Computed values

compound	symmetry	system	functional	remark	result	lab value
RuFeTe4	P2/m	-	HISS	-	calculated widest gap in the density of states around E_F 1.308 eV; calculated occupied-unoccupied gap 1.308 eV	-
Sr2TeBr2	P-3m1	(11-20) surface, 4.7 Å film	DFT (PBEsol)	-	EA 2.30 eV	-
La₅Se₄S	I4/mmm, no. 139	(110) slab, 12.0 Å film	DFT (PBEsol)	-	work function 2.47 eV	-
Zr₃MgC₂	P6₃/mmc, no. 194	neutral Mg-site vacancy (V(Mg)), 36-atom cell, from the pure elements	optPBE-vdW	doubtful: it includes the strain energy of another functional's geometry	defect formation energy 1.66 eV	-
AgAl5	P3m1	In substituting for Al (site 6 of 10), 1 in 40	SCAN+rVV10	-	density of states within about 0.4 eV of the Fermi energy 0.360 states/eV per atom	-
Sn₄RhLa₂	Amm2, no. 38	(110) slab, 8.1 Å film	BEEF-vdW	-	density of states within about 0.2 eV of the Fermi energy 0.730 states/eV per atom	-
Nb₂Hf₂C₃	P1̄, no. 2	neutral native Nb interstitial (Nbᵢ), 35-atom cell, from the pure elements	r2SCAN meta-GGA	-	defect formation energy 6.57 eV	-
AgCu₃Pd₆Sb₂	Cm, no. 8	-	DFT (PBEsol)	-	average nearest-neighbor distance around Ag (CN = 12) 2.782 angstrom; average nearest-neighbor distance around Cu (CN = 12) 2.747 angstrom	-
BiHfSr₂O₆	P2₁/c, no. 14	-	DFT (PBEsol)	-	softest optical mode frequency at q = 0 (negative if unstable) 71.75 1/cm	-
L12 AuCu3	Pm-3m	Ag substituting for Au, 1 in 8	DFT-LDA	-	density of states within about 0.4 eV of the Fermi energy 0.288 states/eV per atom	-
Mn₂Ge	-	thin (101̄0)-oriented layer, about 14 Å thick, with Ni for the outermost Mn	HSE06 hybrid DFT	doubtful	work function 4.74 eV	-
Ti₂CaN₃	Immm, no. 71	-	DFT-LDA	doubtful: it includes the strain energy of another functional's geometry	formation energy from the elements -2.10 eV/atom	-
tetragonal LaVO4	I41/amd	Ce substituting for V, 1 in 6	DFT (PBEsol)	doubtful	net magnetic moment of the simulation cell (spin only) 0.778 μB; maximum local spin moment 0.142 μB	-
Mo₆W₃V₂Nb	Cmmm, no. 65	-	DFT (PBEsol)	-	softest optical mode frequency at q = 0 (negative if unstable) 104.4 1/cm	-
GaBiO₃	Pmc2₁, no. 26	-	DFT (PBEsol)	-	calculated smallest direct gap 2.624 eV	-
Al₂Ca₂Se₅	P3̄m1, no. 164	Zn incorporated on the Al sublattice (Zn(Al)), 1 in 8	r²SCAN+D3(BJ)	-	substitutional energy 1.34 eV	-
Ta₂TiGe₃Si₃	C2, no. 5	(001) slab, 13.3 Å film	r²SCAN+rVV10	doubtful: it includes the strain energy of another functional's geometry	surface energy σ 2.51 J/m^2	-
RhMnCl₆	C2, no. 5	free-standing 2D crystal, 1 layer	MS-PBEl	doubtful: it includes the strain energy of another functional's geometry	formation energy from the elements -0.83 eV/atom	-
GaCsP	Immm, no. 71	(100) slab, 3.8 Å film	HSE06 hybrid DFT	-	valence band maximum below the vacuum level 3.90 eV	-
Ti6WIr5	Cmmm	-	DFT-LDA	-	density of states within about 0.4 eV of the Fermi energy 0.893 states/eV per atom	-
ScRbTe₂	R3̄m, no. 166	(112̄0) slab, 8.5 Å film	HSE06 hybrid DFT	-	calculated E_g 2.16 eV	-
K₂RbCsCl₄	P2/m, no. 10	neutral K-site vacancy (V(K)) (site 2 of 2), 32-atom cell	r²SCAN+D3(BJ)-ATM	-	net magnetic moment of the simulation cell (spin only) 1 μB; maximum local spin moment 0.146 μB	-
PtY₅Te₄	I4/mmm, no. 139	-	PET-OMat-S (machine-learned potential)	-	G_VRH 27.42 GPa; Hill Young's modulus E_H 71.28 GPa; elastic constant C11 93.73 GPa; elastic constant C12 59.63 GPa; elastic constant C13 35.57 GPa; elastic constant C33 89.22 GPa	-
PdV	P4/nmm, no. 129	-	r2SCAN meta-GGA	-	atomic volume 14.1 A^3/atom	-
ZrHfCS	P6̄m2, no. 187	F incorporated on the S sublattice (F(S)) (next to 6 Hf), 1 in 8	r2SCAN meta-GGA	-	substitutional energy 0.14 eV	-
Ni₅Pt₂Co₂Mn₃	Pm, no. 6	Au incorporated on the Pt sublattice (Au(Pt)) (next to 4 Co, 4 Mn, 2 Ni and 2 Pt), 1 in 4	PET-OMat-S (machine-learned potential)	-	substitutional energy 0.72 eV	-
BeSb₂	C2/c, no. 15	-	vdW-DF3-opt1	doubtful: it includes the strain energy of another functional's geometry	formation energy from the elements 0.05 eV/atom	-
AlN	P4₂/mnm, no. 136	(110) slab, 9.4 Å film	HSE06 hybrid DFT	-	calculated E_g 3.43 eV	bulk AlN (adamantine, P63mc): band gap 6.2 eV (300 K)
Ag3Cu	-	(110) film, about 8 Å thick ({100} on the underlying cubic axes), with Zn for the outermost Ag	N12	doubtful	work function 3.88 eV	-
Ag₅Pt₄	I4/mmm, no. 139	neutral Pt-site vacancy (V(Pt)), 27-atom cell	r²SCAN-L	-	density of states within about 0.4 eV of the Fermi energy 0.609 states/eV per atom	-
Ru₄Y₅Ca	P4/mmm, no. 123	-	MACE-MPA-0 (machine-learned potential)	-	elastic constant C44 26.19 GPa; ν_VRH 0.273; polycrystalline longitudinal sound velocity 4.271 km s⁻¹; transverse sound velocity v_t of the polycrystalline aggregate 2.386 km s⁻¹; Debye temperature from elastic wave velocities 276.4 K	-
SnFe₃Ge	-	thin (101̄1)-oriented layer, about 8 Å thick (on the ordered crystal's own axes), with Co for the outermost Fe	r2SCAN meta-GGA	doubtful	work function 4.74 eV	-